Simulation summary

tetragonal Sc6RhN4 (I4/mmm) by r2SCAN, at 300 K with vibrations => r2SCAN volume at 300 K including vibrational effects 13.55 Å³ per atom
orthorhombic V5B6 (Cmmm) by anisotropic Eliashberg theory in r2SCAN => superconducting transition temperature from anisotropic Eliashberg theory in r2SCAN, including any correction for spin-orbit coupling 0.0 K
hexagonal Cr3N (P6_322), (11-22) surface plane, no spin by DFT (PBEsol) => surface energy σ 2.94 J m⁻²
triclinic In2GaAlSiTe4 (P1) by hybrid DFT (HSE06) => calculated band gap 1.98 eV
trigonal LiLaGaNbN4 (P3_1) by DFT (r2SCAN) => magnetic moment 0.00 Bohr magnetons per atom
rhombohedral Hf3B4N (R-3m), spin-orbit: if heavy by the bands' velocities (r2SCAN, with PBEsol's spin-orbit correction) => plasma frequency ωp (r²SCAN, with any spin-orbit correction) 5.12 eV
monoclinic Y2W3O12 (yttrium tungstate) (C2/c) by hybrid DFT (HSE06) => calculated smallest direct band-gap energy Eg,dir 5.33 eV, calculated band-gap energy (incl. SOC) 5.23 eV
monoclinic Na2S3 (sodium trisulfide) (C2/c) by HSE06, on the structure from r2SCAN+rVV10 => electronic contribution to the relative permittivity at the HSE06 level 4.15